Relaxed structures from a DFT study of the reaction O-H* + O-BH2* → (O)2BH* + H2 (later ligand exchange; following O-H* + BH3 → O-BH2* + H2; the grafted B is bonded to one O and one OH of the surface) on amorphous SiO2 with 4.1 OH per nm²

They can include metastable forms, forms that only their symmetry keeps from distorting, and reference structures, such as a clean host or a free molecule. Many lattices were held, and may come from another functional. Learned potentials proposed many of the starting structures, and made any amorphous part.

A slab (1 B, 11 H, 60 O and 29 Si atoms), relaxed in r2SCAN+rVV10 with the first 34 atoms held:
101
Lattice="12.0481 0 0 -0.1842 12.0409 0 0 0 25" pbc="T T F"
H 6.495 8.504 6
H 1.397 2.37 6.221
H 5.891 4.253 6.189
H 11.44 11.547 6.236
O 0.269 11.59 6.618
O 0.771 2.226 6.933
O 8.161 3.645 7.092
H 10.634 4.226 7.212
Si 6.606 3.958 7.436
Si 6.571 8.685 7.449
Si 0.771 0.764 7.654
O 7.192 10.182 7.744
H 2.94 4.14 7.884
Si 9.444 3.98 8.027
O 5.941 2.668 8.148
O 7.549 7.546 8.092
O 5.076 8.57 8.086
O 2.237 0.405 8.21
O 6.488 5.182 8.481
O 9.145 0.083 8.704
O 11.695 0.874 8.784
O 9.067 5.368 8.81
O 3.884 10.753 8.875
O 9.703 2.679 8.951
Si 7.654 6.183 8.968
Si 7.948 10.878 9
Si 3.326 0.06 9.346
Si 10.2 1.178 9.301
Si 4.285 9.267 9.312
O 8.806 9.659 9.647
O 2.968 8.441 9.835
O 6.863 11.426 10.101
O 5.329 9.28 10.562
O 2.308 11.819 10.685
Si 3.017 4.294 9.329
O 3.007 5.89 9.465
O 4.472 1.164 9.66
Si 5.365 2.515 9.669
O 4.389 3.751 9.99
O 1.812 3.578 10.146
O 7.321 6.435 10.53
Si 2.849 7.021 10.576
O 6.529 2.614 10.81
O 10.347 1.095 10.902
Si 9.198 9.478 11.215
O 1.404 6.79 11.281
O 11.733 3.279 11.536
O 10.679 10.015 11.494
O 4.134 7.029 11.581
Si 1.303 3.307 11.663
O 9.014 7.966 11.72
Si 7.104 11.489 11.707
O 9.04 3.182 11.769
Si 10.455 2.369 11.907
Si 4.965 8.399 11.914
Si 7.613 2.43 12.004
Si 7.666 7.088 11.96
Si 2.01 0.281 12.142
O 7.97 0.856 12.051
O 8.171 10.355 12.106
O 1.955 1.915 12.22
O 0.329 11.796 12.372
O 6.413 7.992 12.497
O 1.703 4.569 12.632
Si 1.167 6.11 12.742
O 5.861 11.33 12.731
Si 11.425 10.584 12.809
O 3.978 9.254 12.861
O 7.967 6.026 13.125
O 11.696 6.113 13.331
O 2.759 11.615 13.268
O 10.725 1.84 13.398
O 0.224 9.321 13.352
O 7.129 2.753 13.519
O 1.939 7.164 13.726
O 10.36 11.229 13.877
Si 3.363 10.271 13.964
Si 1.146 8.451 14.369
Si 5.954 11.272 14.383
Si 10.344 0.702 14.476
H 8.01 10.39 14.491
Si 8.219 6.285 14.718
O 8.803 1.001 14.872
Si 7.416 1.852 14.859
Si 11.268 6.484 14.876
O 9.716 6.884 14.894
O 2.272 9.486 14.882
O 7.128 10.248 14.859
O 4.564 10.694 14.944
O 6.268 0.726 14.961
H 7.085 8.206 15.187
O 8.142 4.831 15.409
O 7.137 7.261 15.395
O 0.103 7.765 15.412
O 11.328 0.779 15.755
O 11.584 5.184 15.8
H 11.439 1.631 16.184
O 7.31 2.79 16.171
B 7.496 4.125 16.366
H 11.931 5.359 16.678
H 7.108 4.626 17.377

A slab (1 B, 11 H, 60 O and 29 Si atoms), relaxed in r2SCAN+rVV10 with the first 34 atoms held:
101
Lattice="12.0481 0 0 -0.1842 12.0409 0 0 0 25" pbc="T T F"
H 6.495 8.504 6
H 1.397 2.37 6.221
H 5.891 4.253 6.189
H 11.44 11.547 6.236
O 0.269 11.59 6.618
O 0.771 2.226 6.933
O 8.161 3.645 7.092
H 10.634 4.226 7.212
Si 6.606 3.958 7.436
Si 6.571 8.685 7.449
Si 0.771 0.764 7.654
O 7.192 10.182 7.744
H 2.94 4.14 7.884
Si 9.444 3.98 8.027
O 5.941 2.668 8.148
O 7.549 7.546 8.092
O 5.076 8.57 8.086
O 2.237 0.405 8.21
O 6.488 5.182 8.481
O 9.145 0.083 8.704
O 11.695 0.874 8.784
O 9.067 5.368 8.81
O 3.884 10.753 8.875
O 9.703 2.679 8.951
Si 7.654 6.183 8.968
Si 7.948 10.878 9
Si 3.326 0.06 9.346
Si 10.2 1.178 9.301
Si 4.285 9.267 9.312
O 8.806 9.659 9.647
O 2.968 8.441 9.835
O 6.863 11.426 10.101
O 5.329 9.28 10.562
O 2.308 11.819 10.685
Si 3.017 4.294 9.329
O 3.008 5.89 9.465
O 4.472 1.164 9.66
Si 5.365 2.515 9.669
O 4.388 3.75 9.991
O 1.812 3.579 10.147
O 7.321 6.435 10.53
Si 2.849 7.021 10.576
O 6.531 2.613 10.807
O 10.345 1.093 10.902
Si 9.198 9.477 11.215
O 1.403 6.791 11.28
O 11.732 3.277 11.537
O 10.679 10.013 11.494
O 4.133 7.029 11.581
Si 1.302 3.307 11.664
O 9.013 7.966 11.722
Si 7.104 11.488 11.706
O 9.041 3.179 11.774
Si 10.455 2.365 11.91
Si 4.965 8.399 11.914
Si 7.612 2.429 12.005
Si 7.665 7.088 11.961
Si 2.011 0.281 12.143
O 7.969 0.855 12.054
O 8.171 10.355 12.107
O 1.954 1.915 12.22
O 0.33 11.794 12.372
O 6.412 7.992 12.496
O 1.701 4.57 12.632
Si 1.165 6.112 12.741
O 5.859 11.327 12.727
Si 11.423 10.584 12.81
O 3.977 9.253 12.861
O 7.964 6.025 13.126
O 11.696 6.118 13.332
O 2.76 11.615 13.269
O 10.73 1.835 13.4
O 0.22 9.322 13.358
O 7.121 2.754 13.517
O 1.939 7.166 13.724
O 10.357 11.23 13.874
Si 3.364 10.271 13.964
Si 1.146 8.451 14.37
H 7.999 10.362 14.435
Si 5.955 11.269 14.379
Si 10.34 0.701 14.48
Si 8.218 6.282 14.719
O 7.133 10.247 14.848
O 8.803 1.017 14.875
Si 7.41 1.855 14.858
Si 11.269 6.482 14.88
O 9.717 6.875 14.894
O 2.273 9.486 14.882
O 4.566 10.693 14.944
O 6.269 0.722 14.957
H 7.087 8.205 15.191
O 8.137 4.827 15.409
O 7.139 7.26 15.398
O 0.109 7.761 15.416
O 11.319 0.766 15.763
O 11.573 5.189 15.817
H 11.37 1.593 16.249
O 7.29 2.792 16.17
B 7.477 4.127 16.361
H 0.023 5.353 16.621
H 7.078 4.635 17.364
